First-principles data

WAlN2 (P3m1) by r2SCAN meta-GGA -> density of electronic states g(E) within roughly 0.2 eV on either side of the Fermi level 0.232 states/eV per atom
Y-Ni-Ga-Sn compound Y$_{3}$NiGa$_{3}$Sn$_{2}$ (#189), (10-10) facet, 6.2-Å-thick slab by HSE06 hybrid DFT -> density of electronic states g(E) within roughly 0.2 eV on either side of the Fermi level 0.412 states/eV per atom
WTaAs$_{3}$ (tungsten tantalum arsenide) (#12), (100) facet, 11.0-Å-thick slab by vdW-DF3-opt1 -> density of electronic states g(E) within roughly 0.2 eV on either side of the Fermi level 0.576 states/eV per atom
Pd$_{3}$Sb$_{2}$ (palladium antimonide) (#72), (010) facet, 5.4-Å-thick slab by GGA-PBEsol (remark: doubtful) -> density of electronic states g(E) within roughly 0.2 eV on either side of the Fermi level 0.750 states/eV per atom
Hf$_{2}$CSb(11-20) (#194), 6.8-Å-thick slab by GGA-PBEsol -> density of electronic states g(E) within roughly 0.2 eV on either side of the Fermi level 0.515 states/eV per atom
Ti4SnBiN2 (P-6m2) by GGA-PBEsol -> density of electronic states g(E) within roughly 0.2 eV on either side of the Fermi level 0.608 states/eV per atom, G$_{H}$ 72.13 GPa, VRH-averaged elastic modulus E 185.6 GPa, single-crystal elastic constant C11 251.2 GPa, single-crystal elastic constant C12 124.7 GPa, single-crystal elastic constant C13 81.39 GPa
Yb-Hg-Sn compound YbHgSn (#186), (11-20) facet, 9.6-Å-thick slab by r2SCAN meta-GGA (remark: doubtful: the cells may differ in a second way, such as a distortion that only some of them made, so their differences needn't come from the stated change) -> density of electronic states g(E) within roughly 0.2 eV on either side of the Fermi level 0.488 states/eV per atom
NiAs-type ScTe(11-20), 18.2-Å-thick slab by r2SCAN+SOC -> density of electronic states g(E) within roughly 0.2 eV on either side of the Fermi level 0.718 states/eV per atom
MoVS3Se (Pm), sheet, 2 layers by HSE06+D3(BJ) -> density of electronic states g(E) within roughly 0.2 eV on either side of the Fermi level 0.334 states/eV per atom
Hf-Fe-Ga compound Hf$_{5}$Fe$_{4}$Ga (#123), (110) facet, 8.8-Å-thick slab by r2SCAN meta-GGA -> density of electronic states g(E) within roughly 0.2 eV on either side of the Fermi level 0.663 states/eV per atom, electron spin polarization in an energy window around E$_{F}$ -31.57 %, largest local spin magnetic moment μ$_{spin}$ 2.396 Bohr magnetons
TlSe-type In$_{0.5}$Ga$_{0.5}$Se(100), 12.1-Å-thick slab by DFT-LDA -> density of electronic states g(E) within roughly 0.2 eV on either side of the Fermi level 0.157 states/eV per atom
Ti4CuSi4 (C2/m), (010) surface, 3.6 Å film by SG4 -> density of electronic states g(E) within roughly 0.2 eV on either side of the Fermi level 1.160 states/eV per atom
ZrRh$_{3}$Ge$_{2}$ (zirconium rhodium germanide) (#194), (10-10) facet, 3.7-Å-thick slab by r2SCAN+SOC -> density of electronic states g(E) within roughly 0.2 eV on either side of the Fermi level 0.710 states/eV per atom
Pd-Au-Al compound Pd$_{2}$Au$_{2}$Al (#139) by r2SCAN meta-GGA -> density of electronic states g(E) within roughly 0.2 eV on either side of the Fermi level 0.278 states/eV per atom
YAlC (Cmcm), (110) surface, 9.7 Å film by rMS-RPBEl -> density of electronic states g(E) within roughly 0.2 eV on either side of the Fermi level 0.491 states/eV per atom
CaIrSn (P4/nmm), (100) surface, 11.0 Å film by TASK -> density of electronic states g(E) within roughly 0.2 eV on either side of the Fermi level 0.420 states/eV per atom
LaZnRhGe$_{2}$ (lanthanum zinc rhodium germanide) (#119), (100) facet, 8.3-Å-thick slab by r2SCAN meta-GGA -> density of electronic states g(E) within roughly 0.2 eV on either side of the Fermi level 0.530 states/eV per atom
Rh-Ag-Zn compound Rh$_{2}$AgZn$_{3}$ (#65), (010) facet, 6.3-Å-thick slab by GGA-PBEsol -> density of electronic states g(E) within roughly 0.2 eV on either side of the Fermi level 0.350 states/eV per atom
Ta2RuCoSi2 (R-3m), (11-20) surface, 5.9 Å film by BEEF-vdW -> density of electronic states g(E) within roughly 0.2 eV on either side of the Fermi level 0.861 states/eV per atom
Y$_{2}$SnN (yttrium tin nitride) (#194), (11-20) facet, 8.7-Å-thick slab by vdW-DF3-opt2 -> density of electronic states g(E) within roughly 0.2 eV on either side of the Fermi level 0.641 states/eV per atom
La-Ag-Sn compound La$_{5}$Ag$_{4}$Sn (#123), (101) facet, 14.6-Å-thick slab by r2SCAN+SOC -> density of electronic states g(E) within roughly 0.2 eV on either side of the Fermi level 0.886 states/eV per atom
Au$_{3}$Sb$_{2}$ (gold antimonide) (#166), (11-20) facet, 4.0-Å-thick slab by GGA-PBEsol -> density of electronic states g(E) within roughly 0.2 eV on either side of the Fermi level 0.476 states/eV per atom
Sr-Au-Zn-Ga compound SrAu$_{2}$ZnGa (#119), (100) facet, 8.6-Å-thick slab by GGA-PBEsol (remark: doubtful) -> density of electronic states g(E) within roughly 0.2 eV on either side of the Fermi level 0.495 states/eV per atom
LaRuPdSi$_{2}$ (lanthanum ruthenium palladium silicide) (#119), (100) facet, 10.3-Å-thick slab by r2SCAN+SOC -> density of electronic states g(E) within roughly 0.2 eV on either side of the Fermi level 0.469 states/eV per atom
orthorhombic perovskite CaCrO$_{3}$(001), 7.8-Å-thick slab by r2SCAN meta-GGA (remark: not the ground state) -> density of electronic states g(E) within roughly 0.2 eV on either side of the Fermi level 0.352 states/eV per atom, electron spin polarization in an energy window around E$_{F}$ 100 %, largest local spin magnetic moment μ$_{spin}$ 2.187 Bohr magnetons
CrB-type HfAl(110), 9.3-Å-thick slab by GGA-PBEsol -> density of electronic states g(E) within roughly 0.2 eV on either side of the Fermi level 0.950 states/eV per atom
Y-Rh-Ga compound YRh$_{2}$Ga$_{2}$ (#129) by GGA-PBEsol -> density of electronic states g(E) within roughly 0.2 eV on either side of the Fermi level 0.512 states/eV per atom
Pd-Sn compound Pd$_{3}$Sn (#139), (100) facet, 8.1-Å-thick slab by GGA-PBEsol -> density of electronic states g(E) within roughly 0.2 eV on either side of the Fermi level 0.503 states/eV per atom
V3B3C (Cmcm), (001) surface, 4.4 Å film by HSE06 hybrid DFT -> density of electronic states g(E) within roughly 0.2 eV on either side of the Fermi level 0.339 states/eV per atom
Co-Pt-Ni compound CoPt$_{2}$Ni$_{3}$ (#8), (010) facet, 7.9-Å-thick slab by DFT-LDA -> density of electronic states g(E) within roughly 0.2 eV on either side of the Fermi level 1.585 states/eV per atom, electron spin polarization in an energy window around E$_{F}$ -72.07 %, largest local spin magnetic moment μ$_{spin}$ 2.010 Bohr magnetons
Mg-Ag-Cu compound MgAgCu$_{2}$ (#139), (100) facet, 7.7-Å-thick slab by GGA-PBEsol (remark: doubtful) -> density of electronic states g(E) within roughly 0.2 eV on either side of the Fermi level 0.316 states/eV per atom
Y-Ni-Cu-Zn compound YNiCuZn (#160), (11-20) facet, 4.1-Å-thick slab by r2SCAN meta-GGA -> density of electronic states g(E) within roughly 0.2 eV on either side of the Fermi level 0.498 states/eV per atom